Calculated properties

Task: estimate the rev-vdW-DF2//r2SCAN+rVV10 result for the reaction MoO2Cl2 → MoO2Cl* + Cl* at a full inhibitor layer of butanethiol (bound by BuSH → C4H9S* + ½ H2; 7.0 per nm²), less one molecule per cell, on bare Rh(111) (0.99 nm² cell) (remark: not checked against measurements; its electronic state is in doubt; r2SCAN+rVV10's magnetism here may be an artefact; the reference layer relaxed to a lower form).
Answer: ΔE‡ relative to the separated reactants 1.22 eV, barrier height measured from the adsorbed state 1.84 eV and ΔE, separated reactants → adsorbed products 1.23 eV

Task: estimate the transition-state theory on r2SCAN+rVV10 result for tetrakis(dimethylamido)hafnium adsorbed on a full inhibitor layer of pinacolborane (bound by HBpin → BC6H12O2* + ½ H2; 2.7 per nm²), less one molecule per cell, on bare W(110) slab (1.48 nm² cell, gas at 10 Pa) (remark: not checked against measurements; with estimated vibrations).
Answer: log10 of the equilibrium site occupancy (fraction of sites) by the intact molecule at 250 °C, neglecting reactions -4.8

Task: estimate the transition-state theory on r2SCAN+rVV10 result for the reaction O-H* + MoF6 → O-MoF5* + HF (with that O pulled off the surface) on hydroxyl-covered (-111) face of monoclinic-phase HfO2 with 2.3 singly coordinated and 2.3 bridging OH species per nm² (1.31 nm² cell, gas at 10 Pa) (remark: this method missed its lab check on sticking probabilities; a lower path may exist; with estimated vibrations).
Answer: log10 of the rate constant of the reverse reaction in s⁻¹ at 250 °C 9.9 and log10 of the reactive sticking probability at 250 °C 0.0

Q: What does optB88-vdW//r2SCAN+rVV10 give for HfCl4 adsorbed on a full inhibitor layer of thiophene (bound by thiophene → C4H3S* + ½ H2; 4.7 per nm²), less one molecule per cell, on bare Cu(111) slab (1.48 nm² cell) (remark: not checked against measurements; the inhibitors move aside, over an unknown barrier)?
A: The molecular ΔE_ads (negative for binding) is -0.43 eV.